Calculated properties

Q: What does ωB97M-V/SMD//B3LYP-D4 give for the first intermediate in the aqueous cleavage of the B-O bond of B(OH)2-OSi(OH)3 (a cluster model of borosilicate glass) by H2F3⁻ (3 further explicit waters, etchant at 1 mol/L, associative path; at this point: adduct)?
A: The Wiberg bond index of the B–O bond to the leaving group is 0.79, the IAO atomic charge at the B centre is 0.94 e, the q_IAO(leaving O) is -0.92 e and the bond order (Wiberg) of the new B–F linkage is 0.69.

Q: What does ωB97M-V/SMD//B3LYP-D4 give for the second transition state in the aqueous cleavage of the B-O bond of B(OH)2-OSi(OH)3 (a cluster model of borosilicate glass) by water (helped by H2SO4) (3 further explicit waters, etchant at 1 mol/L, its parts already together, associative path; at this point: 2 H transfers)?
A: The Wiberg bond index of the B–O bond to the leaving group is 0.60, the IAO atomic charge at the B centre is 0.90 e and the q_IAO(leaving O) is -0.81 e.

Task: estimate the ωB97M-V/SMD//B3LYP-D4 result for the second transition state in the aqueous cleavage of the B-O bond of B(OH)2-OPO(OH)2 (a cluster model of borophosphosilicate glass) by HF2⁻ (3 further explicit waters, etchant at 1 mol/L, associative path; at this point: B-O breaks).
Answer: Wiberg bond index of the B–O bond to the leaving group 0.24, IAO atomic charge at the B centre 0.99 e and q_IAO(leaving O) -0.98 e

Q: What does ωB97M-V/SMD//B3LYP-D4 give for the first transition state for B–O bond cleavage in B(OH)2-OB(OH)2 (B2O3 cluster model) by H3PO4 in water (3 further explicit waters, etchant at 1 mol/L, associative path; at this point: B-O forms)?
A: The Wiberg bond index of the B–O bond to the leaving group is 0.82, the IAO atomic charge at the B centre is 0.90 e, the q_IAO(leaving O) is -0.74 e and the Wiberg index of the developing B···O bond is 0.36.